Simulation summary

When aqueous Si-O scission with H3PO4 as the etching species (Si(OH)3-OSiH3 cluster for SiO2) (3 further explicit waters, etchant at 1 mol/L, associative path) is calculated with ωB97M-V/C-PCM//B3LYP-D4 (remark: this method missed its lab check; in ωB97M-V/SMD it lies below a neighboring minimum, so is no barrier from that side), the G(TS2) − G(separated reactants) for H transfer at 25 °C is 66.7 kJ/mol and the G(TS3, Si-O breaking) − ΣG(isolated reactants) at 25 °C is 63.1 kJ/mol.

When the aqueous cleavage of the Si-N bond of Si(NHSiH3)F2-NHSiH3 (a cluster model of silicon nitride) by acid hydrolysis with H3O⁺ (3 further explicit waters, etchant at 1 mol/L, associative path) is calculated with ωB97M-V/SMD//B3LYP-D4 (remark: this method missed its lab check; in ωB97M-V/SMD it lies below a neighboring minimum, so is no barrier from that side), the G(TS2) − G(separated reactants) for H transfer at 25 °C is 19.7 kJ/mol.

We ran ωB97M-V/SMD//B3LYP-D4 on the wet-etch reaction in which aqueous HF2⁻ breaks the Ge-Ge bond of germanium modeled as a Ge(GeH3)F2-GeH3 cluster (3 further explicit waters, etchant at 1 mol/L, associative path) (remark: this method missed its lab check; the vibrations don't confirm a saddle) and found that its Gibbs energy of the second transition state relative to the separated reactants (Ge-F forms, Ge-Ge breaks and H transfer, 25 °C) is 127.8 kJ/mol.

When the aqueous cleavage of the Si-O bond of SiH(OH)2-OSiH3 (a cluster model of hydrogen silsesquioxane) by HF (3 further explicit waters, etchant at 1 mol/L, associative path) is calculated with LC-ωPBE-D3(BJ)/SMD//B3LYP-D4 (remark: this method missed its lab check; in ωB97M-V/SMD it lies below a neighboring minimum, so is no barrier from that side), the G(TS2) − G(separated reactants) for H transfer at 25 °C is 38.2 kJ/mol and the G(TS3, Si-O breaking) − ΣG(isolated reactants) at 25 °C is 37.8 kJ/mol.

When H3PO4-promoted Si–N bond cleavage by H2O in aqueous solution at a SiF-NH corner of the silicon nitride model cage Si4(NH)6 (H on the other corners) (3 further explicit waters, etchant at 1 mol/L, associative path) is calculated with ωB97M-V/SMD//B3LYP-D4 (remark: this method missed its lab check; in ωB97M-V/SMD it lies below a neighboring minimum, so is no barrier from that side), the G(TS2) − G(separated reactants) for H transfer at 25 °C is 4.6 kJ/mol and the free energy of the H-transfer transition state TS3 relative to the isolated reactants at 25 °C is -25.5 kJ/mol.

When aqueous Si-Ge scission with F⁻ as the etching species (Si(GeH3)2(OH)-GeH3 cluster for SiGe) (3 further explicit waters, etchant at 1 mol/L, associative path) is calculated with PBE0-D3(BJ)/SMD//B3LYP-D4 (remark: this method missed its lab check; no saddle was found, so a constrained structure stands in for it), the ΔG of TS2 vs. separated reactants (Si–Ge cleavage, 25 °C) is 51.9 kJ/mol.

When the aqueous cleavage of the Si-O bond of Si(OH)2-O in the ring Si(OH)2O(SiH2O) (a cluster model of strained SiO2) by water (helped by H3PO4) (3 further explicit waters, etchant at 1 mol/L, associative path) is calculated with LC-ωPBE-D3(BJ)/SMD//B3LYP-D4 (remark: this method missed its lab check; in ωB97M-V/SMD it lies below a neighboring minimum, so is no barrier from that side), the G(TS2) − ΣG(isolated reactants) for Si–O bond breaking with 3 H transfers at 25 °C is 14.0 kJ/mol.

We ran ωB97M-V/C-PCM//B3LYP-D4 on GeO2 etching in water (cluster Ge(OH)3-OGe(OH)3, Ge-O bond broken by 2 HF) (3 further explicit waters, etchant at 1 mol/L, its parts already together, associative path) (remark: this method missed its lab check; in ωB97M-V/SMD it lies below a neighboring minimum, so is no barrier from that side) and found that its G(TS2) − G(separated reactants) for H transfer at 25 °C is 13.0 kJ/mol.

We ran ωB97M-V/C-PCM//B3LYP-D4 on the aqueous cleavage of the Si-O bond of Si(OH)2(O⁻)-OSiH3 (a cluster model of SiO2 in an alkali) by acid hydrolysis with H3O⁺ (3 further explicit waters, etchant at 1 mol/L, associative path) (remark: this method missed its lab check; in ωB97M-V/SMD it lies below a neighboring minimum, so is no barrier from that side) and found that its ΔG‡ of TS2 (2 H transfers) measured from the separated reactants at 25 °C is -20.4 kJ/mol and its ΔG(TS3, Si–O cleavage + H transfer) vs. separated reactants at 25 °C is -25.4 kJ/mol.

We ran LC-ωPBE-D3(BJ)/SMD//B3LYP-D4 on the aqueous cleavage of the B-O bond of B(OH)2-OPO(OH)2 (a cluster model of borophosphosilicate glass) by water (3 further explicit waters, in pure water, associative path) (remark: this method missed its lab check; in ωB97M-V/SMD it lies below a neighboring minimum, so is no barrier from that side) and found that its G(TS2) − G(separated reactants) for H transfer at 25 °C is -8.1 kJ/mol.

When the aqueous cleavage of the Si-O bond of Si(OSiH3)2(OH)-OSiH3 (a cluster model of SiO2) by HF (3 further explicit waters, etchant at 1 mol/L, associative path) is calculated with ωB97M-V/C-PCM//B3LYP-D4 (remark: this method missed its lab check; in ωB97M-V/SMD it lies below a neighboring minimum, so is no barrier from that side), the G(TS2) − G(separated reactants) for H transfer at 25 °C is 51.7 kJ/mol and the G(TS3, Si-O breaking) − ΣG(isolated reactants) at 25 °C is 42.6 kJ/mol.

We ran DLPNO-CCSD(T)/CBS//B3LYP-D4 plus ωB97M-V/SMD solvation on the aqueous cleavage of the B-O bond of B(OH)2-OB(OH)2 (a cluster model of B2O3) by water (3 further explicit waters, in pure water, associative path) (remark: this method missed its lab check; in ωB97M-V/SMD it lies below a neighboring minimum, so is no barrier from that side) and found that its G(TS2) − G(separated reactants) for H transfer at 25 °C is 46.2 kJ/mol and its free energy of the H-transfer transition state TS3 relative to the isolated reactants at 25 °C is 53.8 kJ/mol.

We ran LC-ωPBE-D3(BJ)/SMD//B3LYP-D4 on aqueous Ti-O scission with HF as the etching species (TiF3-OTi(OH)3 cluster for TiO2) (3 further explicit waters, etchant at 1 mol/L, a path on which the metal first binds the new group) (remark: this method missed its lab check; no saddle was found, so a constrained structure stands in for it; includes the metal's uptake of water; the metal may hold too few waters; forms with a further bridge, which can be much lower, were left out) and found that its ΔG of TS2 vs. separated reactants (Ti–O cleavage, 25 °C) is -4.2 kJ/mol.

When Ge–N bond breaking by acid (H3O⁺) hydrolysis at an oxidized germanium nitride surface in water (cluster model: Ge(OH)3-NH2) (3 further explicit waters, etchant at 1 mol/L, associative path) is calculated with r2SCAN-D4/SMD//B3LYP-D4 (remark: this method missed its lab check; in ωB97M-V/SMD it lies below a neighboring minimum, so is no barrier from that side), the G(TS2) − G(separated reactants) for H transfer at 25 °C is -28.0 kJ/mol.

We ran LC-ωPBE-D3(BJ)/SMD//B3LYP-D4 on the aqueous cleavage of the Si-N bond of Si(NH2)(OH)2-N(SiH3)2 (a cluster model of silicon nitride) by acid hydrolysis with H3O⁺ (3 further explicit waters, etchant at 1 mol/L, associative path) (remark: this method missed its lab check; in ωB97M-V/SMD it lies below a neighboring minimum, so is no barrier from that side) and found that its G(TS2) − G(separated reactants) for H transfer at 25 °C is 1.7 kJ/mol.

When HF2⁻-mediated Si–N bond breaking in the Si(NH2)3-NHSiH3 cluster model of silicon nitride in water (3 further explicit waters, etchant at 1 mol/L, associative path) is calculated with ωB97M-V/C-PCM//B3LYP-D4 (remark: this method missed its lab check; in ωB97M-V/SMD it lies below a neighboring minimum, so is no barrier from that side), the G(TS2) − G(separated reactants) for H transfer at 25 °C is 41.1 kJ/mol.

We ran PBE0-D3(BJ)/SMD//B3LYP-D4 on HF2⁻-mediated Si–N bond breaking in the Si(NH2)2F-NHSiH3 cluster model of silicon nitride in water (1 further explicit water, etchant at 1 mol/L, associative path) (remark: this method missed its lab check; in ωB97M-V/SMD it lies below a neighboring minimum, so is no barrier from that side; with so few waters the separated reactants lie too high, so the etchant seems too reactive) and found that its ΔG‡ of TS2 (2 H transfers) measured from the separated reactants at 25 °C is 14.0 kJ/mol, its G(TS4) − G(separated reactants) for H transfer at 25 °C is 25.1 kJ/mol and its free energy of the sixth transition state (Si-N bond breaking) relative to the isolated reactants at 25 °C is 39.2 kJ/mol.

When HF-mediated Si–N bond cleavage in the Si(NH2)2(OH)-NHSiH3 cluster model of SiN_x in water (3 further explicit waters, etchant at 1 mol/L, associative path) is calculated with LC-ωPBE-D3(BJ)/SMD//B3LYP-D4 (remark: this method missed its lab check; in ωB97M-V/SMD it lies below a neighboring minimum, so is no barrier from that side), the G(TS2) − G(separated reactants) for H transfer at 25 °C is -11.4 kJ/mol, the ΔG (separated reactants → TS5, H transfer, T = 25 °C) is -28.3 kJ/mol and the Gibbs energy of the seventh transition state relative to the separated reactants (Si-N breaks, 25 °C) is -14.7 kJ/mol.

When the rupture of the Si–N linkage of Si(NHSiH3)2(OH)–NHSiH3 (a molecular model of silicon nitride) on reaction with the F⁻ ion in water (3 further explicit waters, etchant at 1 mol/L, associative path) is calculated with DLPNO-CCSD(T)/CBS//B3LYP-D4 plus ωB97M-V/SMD solvation (remark: this method missed its lab check; in ωB97M-V/SMD it lies below a neighboring minimum, so is no barrier from that side), the G(TS2) − G(separated reactants) for H transfer at 25 °C is 65.6 kJ/mol and the ΔG(TS3, Si–N cleavage + H transfer) vs. separated reactants at 25 °C is 71.2 kJ/mol.

We ran DLPNO-CCSD(T)/CBS//B3LYP-D4 plus ωB97M-V/SMD solvation on the aqueous cleavage of the Si-N bond of SiF3-NHSiH3 (a cluster model of silicon nitride) by two HF (3 further explicit waters, etchant at 1 mol/L, its parts already together, associative path) (remark: this method missed its lab check; in ωB97M-V/SMD it lies below a neighboring minimum, so is no barrier from that side) and found that its G(TS2) − G(separated reactants) for H transfer at 25 °C is 13.8 kJ/mol.

When Si–Si scission by aqueous N(CH3)4⁺/OH⁻ in Si(SiH3)(OH)2-SiH3 (Si cluster model) (3 further explicit waters, etchant at 1 mol/L, its parts already together, associative path) is calculated with LC-ωPBE-D3(BJ)/SMD//B3LYP-D4 (remark: this method missed its lab check; in ωB97M-V/SMD it lies below a neighboring minimum, so is no barrier from that side), the Gibbs energy change from the separated reactants to transition state 2 (Si–Si bond scission) at 25 °C is 13.0 kJ/mol.

We ran ωB97M-V/SMD//B3LYP-D4 on the aqueous cleavage of the Si-C bond of Si(OH)3-CH2OH (a cluster model of a low-k film, as made or after a plasma) by acid hydrolysis with H3O⁺ (3 further explicit waters, etchant at 1 mol/L, dissociative path) (remark: this method missed its lab check; no saddle was found, so a constrained structure stands in for it; probably too high, as the hydronium must stay beside the bond) and found that its Gibbs free energy of TS2 (Si–O bond formation with H transfer) relative to the separated reactants at 25 °C is 130.1 kJ/mol.

We ran ωB97M-V/SMD//B3LYP-D4 on Si-N bond breaking in silicon nitride (modeled by the cluster Si(NHSiH3)2(OH)-NHSiH3) by H2O with assistance from 1,2-ethanediamine in aqueous solution (3 further explicit waters, etchant at 1 mol/L, associative path) (remark: this method missed its lab check; in ωB97M-V/SMD it lies below a neighboring minimum, so is no barrier from that side) and found that its G(TS2) − G(separated reactants) for H transfer at 25 °C is 54.7 kJ/mol and its free energy of the Si–N bond-breaking transition state TS4 relative to the isolated reactants at 25 °C is 26.1 kJ/mol.

When the aqueous cleavage of the Si-N bond of Si(NH2)3-NH2 (a cluster model of silicon nitride) by water (helped by acetic acid) (3 further explicit waters, etchant at 1 mol/L, associative path) is calculated with LC-ωPBE-D3(BJ)/SMD//B3LYP-D4 (remark: this method missed its lab check; in ωB97M-V/SMD it lies below a neighboring minimum, so is no barrier from that side), the G(TS2) − G(separated reactants) for H transfer at 25 °C is -16.3 kJ/mol.

When Y-O bond breaking by aqueous HF/H3O⁺ etchant in the Y(OH)2(H2O)-OSi(OH)3 cluster model of Y silicate (3 further explicit waters, etchant at 1 mol/L, its parts already together, a path on which the metal first binds the new group) is calculated with ωB97M-V/C-PCM//B3LYP-D4 (remark: this method missed its lab check; in ωB97M-V/SMD it lies below a neighboring minimum, so is no barrier from that side; includes the metal's uptake of water; the metal may hold too few waters; forms with a further bridge, which can be much lower, were left out), the ΔG‡ of TS2 (2 H transfers) measured from the separated reactants at 25 °C is -195.1 kJ/mol and the G(TS3, Y-O breaking) − ΣG(isolated reactants) at 25 °C is -178.9 kJ/mol.

We ran r2SCAN-D4/SMD//B3LYP-D4 on the aqueous reaction of water with the SiO2 model cluster SiF3-OSi(OH)3 that breaks the Si–O bond (3 further explicit waters, in pure water, associative path) (remark: this method missed its lab check; in ωB97M-V/SMD it lies below a neighboring minimum, so is no barrier from that side) and found that its G(TS2) − G(separated reactants) for H transfer at 25 °C is -4.0 kJ/mol.

We ran r2SCAN-D4/SMD//B3LYP-D4 on the aqueous cleavage of the Hf-O bond of HfF3-OSi(OH)3 (a cluster model of a silicate of Hf) by HF (3 further explicit waters, etchant at 1 mol/L, a path on which the metal first binds the new group) (remark: this method missed its lab check; in ωB97M-V/SMD it lies below a neighboring minimum, so is no barrier from that side; includes the metal's uptake of water; the metal may hold too few waters; forms with a further bridge, which can be much lower, were left out) and found that its G(TS2) − G(separated reactants) for H transfer at 25 °C is -48.1 kJ/mol and its free energy of the H-transfer transition state TS3 relative to the isolated reactants at 25 °C is -89.3 kJ/mol.

When Si–O bond scission by water in the low-k SiOCH cluster model Si(OSiH3)2(CH3)–OSiH3 under aqueous conditions (3 further explicit waters, in pure water, associative path) is calculated with ωB97M-V/SMD//B3LYP-D4 (remark: this method missed its lab check; in ωB97M-V/SMD it lies below a neighboring minimum, so is no barrier from that side), the G(TS2) − G(separated reactants) for H transfer at 25 °C is 105.2 kJ/mol.

When aqueous Si-Ge scission with HF as the etching species (Si(GeH3)3-GeH3 cluster for SiGe) (3 further explicit waters, etchant at 1 mol/L, associative path) is calculated with LC-ωPBE-D3(BJ)/SMD//B3LYP-D4 (remark: this method missed its lab check; no saddle was found, so a constrained structure stands in for it), the ΔG of TS2 vs. separated reactants (Si–Ge cleavage, 25 °C) is 144.1 kJ/mol.

We ran ωB97M-V/C-PCM//B3LYP-D4 on the aqueous cleavage of the Ge-F bond of [GeF4-F]⁻ by water (3 further explicit waters, in pure water, associative path) (remark: this method missed its lab check; in ωB97M-V/SMD it lies below a neighboring minimum, so is no barrier from that side) and found that its G(TS2) − G(separated reactants) for H transfer at 25 °C is -10.0 kJ/mol.

When the Si–Si bond-breaking reaction in H2O solution between HF and an edge Si(OH)2-Si unit of the H-saturated Si10 cage representing a silicon (100) facet (3 further explicit waters, etchant at 1 mol/L, associative path) is calculated with PBE0-D3(BJ)/SMD//B3LYP-D4 (remark: this method missed its lab check; the vibrations don't confirm a saddle), the Gibbs energy change from the separated reactants to transition state 2 (Si–Si bond scission) at 25 °C is 61.3 kJ/mol.

We ran PBE0-D3(BJ)/SMD//B3LYP-D4 on Si–N bond cleavage in Si(CH3)2(NH2)-NHSiH3 (a cluster model of SiCN) by HF together with H3O⁺ in aqueous solution (3 further explicit waters, etchant at 1 mol/L, its parts already together, associative path) (remark: this method missed its lab check; in ωB97M-V/SMD it lies below a neighboring minimum, so is no barrier from that side) and found that its G(TS2) − G(separated reactants) for H transfer at 25 °C is -45.5 kJ/mol.